Computed values

PBEsol gives Ta2RhRu (P4/mmm) (on the lattice of Ta2RhCo) a mean distance to the nearest neighbour of 2.696 Å and a mean distance from the Ru site to its 12 nearest neighbours of 2.725 Å.

PBEsol predicts that TiCo4Cu3 (I4/mmm, #139) (on the lattice of TiCo4Al3) has a mean distance to the nearest neighbour of 2.445 Å and a mean distance from the Cu site to its 8 nearest neighbours of 2.462 Å.

r2SCAN+D3(BJ) predicts that laitakarite (Bi4Se3) (R-3m, #166) (-4.5% uniaxial strain along [1-100], other dimensions held) has a mean distance to the nearest neighbour of 2.902 Å, a shortest distance from Se to its first shell of neighbours of 2.836 Å and a longest distance from Se to its first shell of neighbours of 3.064 Å.

r2SCAN gives Mg4IrPtSi2 (P-6m2, #187) (on the lattice of Mg4IrPtAl2) a mean distance to the nearest neighbour of 2.663 Å and a mean distance from the Si site to its 3 nearest neighbours of 2.497 Å.

r2SCAN predicts that KBaHf2O6 (Fm-3m, #225) (remark: doubtful) has a mean distance to the nearest neighbour of 2.255 Å and a lattice constant a of 8.330 Å.

r2SCAN gives GaAl4N2As3 (I-4m2, #119) (on the lattice of GaAl4N2P3) a mean distance to the nearest neighbour of 2.113 Å and a mean distance from the As site to its 4 nearest neighbours of 2.332 Å.

r2SCAN gives ScAlN2 (R3m) (-3% biaxial strain in the (11-20) plane, other dimensions held) a mean distance to the nearest neighbour of 1.903 Å, a shortest distance from Sc to its first shell of neighbours of 2.000 Å and a longest distance from Sc to its first shell of neighbours of 2.087 Å.

r2SCAN predicts that Hf2PtPd (Cmmm, #65) (on the lattice of Ti2PtPd) has a mean distance to the nearest neighbour of 2.772 Å and a mean distance from the Hf site to its 12 nearest neighbours of 2.788 Å.

r2SCAN gives Zr4ZnInN2 (P-6m2) (on the lattice of Ti4ZnInN2) a mean distance to the nearest neighbour of 2.311 Å and a mean distance from the Zr site to its 3 nearest neighbours of 2.154 Å.

r2SCAN predicts that ordered Mg0.5Cd0.5O (R-3m, #166) (+2.4% biaxial strain in the (0001) plane, other dimensions held) has a mean distance to the nearest neighbour of 2.230 Å, a shortest distance from Cd to its first shell of neighbours of 2.373 Å and a longest distance from Cd to its first shell of neighbours of 2.373 Å.

r2SCAN gives MgCd3STe3 (Amm2, #38) (on the lattice of MgZn3STe3) a mean distance to the nearest neighbour of 2.533 Å and a mean distance from the Cd site to its 4 nearest neighbours of 2.619 Å.

r2SCAN+D3(BJ) gives BiSbSTeSe (Cm) (+2% biaxial strain in the (100) plane, other dimensions held) a mean distance to the nearest neighbour of 2.792 Å, a shortest distance from Se to its first shell of neighbours of 2.666 Å and a longest distance from Se to its first shell of neighbours of 3.240 Å.

r2SCAN gives Au2CaGeSe2Te2 (C2) (on the lattice of Au2CaSiSe2Te2) a mean distance to the nearest neighbour of 2.572 Å and a mean distance from the Ge site to its 4 nearest neighbours of 2.491 Å.

r2SCAN gives Ga3BN2P2 (P3m1, #156) (on the lattice of Al3BN2P2) a mean distance to the nearest neighbour of 1.902 Å and a mean distance from the Ga site to its first shell of neighbours of 1.988 Å.

r2SCAN predicts that L12 TiPd3 (Pm-3m, #221) (+3% uniaxial strain along [111], other dimensions held) has a mean distance to the nearest neighbour of 2.753 Å, a shortest distance from Ti to its first shell of neighbours of 2.753 Å and a longest distance from Ti to its first shell of neighbours of 2.808 Å.

r2SCAN predicts that AuCuSc2Te4 (I-42m, #121) (on the lattice of AuCuIn2Te4) has a mean distance to the nearest neighbour of 2.673 Å and a mean distance from the Sc site to its 4 nearest neighbours of 2.805 Å.

r2SCAN gives TiTaInC (P6_3mc, #186) (on the lattice of TiVInC) a mean distance to the nearest neighbour of 2.297 Å and a mean distance from the Ta site to its 3 nearest neighbours of 2.159 Å.

r2SCAN gives RuPt3 (Pmmm, #47) (on the lattice of RuIr3) a mean distance to the nearest neighbour of 2.667 Å and a mean distance from the Pt site to its 12 nearest neighbours of 2.717 Å.

r2SCAN gives ScInAl2N4 (C2/m, #12) (+2% biaxial strain in the (001) plane, other dimensions held) a mean distance to the nearest neighbour of 2.118 Å, a shortest distance from Al to its first shell of neighbours of 2.064 Å and a longest distance from Al to its first shell of neighbours of 2.154 Å.

r2SCAN predicts that anatase (titanium(IV) oxide) (+1.5% uniaxial strain along [110], other dimensions held) has a mean distance to the nearest neighbour of 1.951 Å, a shortest distance from O to its first shell of neighbours of 1.951 Å and a longest distance from O to its first shell of neighbours of 1.989 Å.

HSE06 gives rubidium bisulfide (RbHS) (P2_1/m, #11) (on the lattice of KHS) a mean distance to the nearest neighbour of 1.886 Å and a mean distance from the Rb site to its 10 nearest neighbours of 3.240 Å.

r2SCAN gives ScZrP (P4/nmm) (on the lattice of ScTiP) a mean distance to the nearest neighbour of 2.585 Å and a mean distance from the Zr site to its 8 nearest neighbours of 2.684 Å.

r2SCAN predicts that Cu2GeSTe2 (Imm2, #44) (+3% uniaxial strain along [001], other dimensions held) has a mean distance to the nearest neighbour of 2.410 Å, a shortest distance from Cu to its first shell of neighbours of 2.284 Å and a longest distance from Cu to its first shell of neighbours of 2.284 Å.

r2SCAN predicts that SrPbTe2 (R-3m, #166) (on the lattice of SrCaTe2) has a mean distance to the nearest neighbour of 3.265 Å and a mean distance from the Pb site to its 6 nearest neighbours of 3.254 Å.